## Sr₂Zn₁₂Al₅ (R3̄m)
DFT-r2SCAN results
real permittivity ε′ at 633 nm: -20
imaginary part of the dielectric function at 633 nm: 42

## U2(C2O4)F6·2H2O (C2/c)
r2SCAN+U results
carbon electric field gradient (V_zz): 3.61 ×10²¹ V/m²
EFG asymmetry (C): 0.29

## ordered Ba₀.₈Sr₀.₂Au (P4/mmm)
DFT-r2SCAN results
plasma frequency ω_p: 4.49 eV
root-mean-square Fermi velocity: 5.50 ×10⁵ m/s
ρλ: 14.5 ×10⁻¹⁶ Ω m²
minimum unscreened plasma frequency: 4.31 eV
highest plasma frequency ω_p in any direction: 4.58 eV
resistivity scaling figure of merit ρλ for the best axis: 13.4 ×10⁻¹⁶ Ω m²

## BaTaO₂N (P4mm)
DFT-r2SCAN results
E_f: -2.61 eV/atom

## LiBeSb (P6₃mc)
DFT-r2SCAN results
E_f: -0.33 eV/atom

## La3Ag3Al8 (Immm)
DFT-r2SCAN results
resistivity–mean free path product along the worst axis: 53.1 ×10⁻¹⁶ Ω m²

## Pt₃AuZn₂ (P4/mmm)
DFT-r2SCAN results
K_0: 199 GPa

## Au₂Ga₁₃ (P1̄)
DFT-r2SCAN results
average Bader charge of Au: -1.01 e
average Bader charge of Ga: 0.15 e

## La₆Mg₅Ga (Cmmm)
DFT-r2SCAN results
unscreened Drude plasma energy: 2.37 eV
smallest eigenvalue of the unscreened plasma frequency tensor: 1.97 eV
first (lowest) plasmon energy: 10.61 eV
quasi-static Q_LSPR (−ε_1/ε_2) at 633 nm: 0.36
solar absorptance at zero transmittance: 40 %
luminous transmittance of a 10 nm thick film: 25 %

## Co₂SbBr₈ (C2/m)
r2SCAN+U+rVV10 results
E_hull: 95 meV/atom
crystallographic density D_x: 4.33 g/cm³
E_form (SOC): -0.512 eV/atom

## Mg2IrH5 (I4mm)
DFT-r2SCAN results
average Bader charge of Mg: 1.68 e
average Bader charge of Ir: -1.23 e
average Bader charge of H: -0.43 e

## SrAg₆Al₂ (P4/mmm)
DFT-r2SCAN results
hyperbolic window width: 0.00 eV
mean ε2 over 800–2500 nm (interband only, no Drude term): 47

## La₆Ge₂RuS₁₄ (P3)
DFT-r2SCAN results
average Bader charge of La: 1.94 e
average Bader charge of Ge: 1.44 e
average Bader charge of Ru: 0.60 e
average Bader charge of S: -1.08 e

## ErCo3B2 (P6/mmm)
DFT-r2SCAN results
elastic constant C11: 414 GPa
elastic constant C12: 102 GPa
elastic constant C13: 141 GPa
elastic constant C33: 353 GPa
elastic constant C44: 149 GPa

## PtAu6Zn10 (P-31m)
DFT-r2SCAN results
average Bader charge of Pt: -0.77 e
average Bader charge of Au: -0.77 e
average Bader charge of Zn: 0.54 e

## Co₂MnSi (P4/mmm)
DFT-r2SCAN results
nearest-neighbour Co–Mn distance: 2.42 Å
nearest-neighbour Co–Si distance: 2.42 Å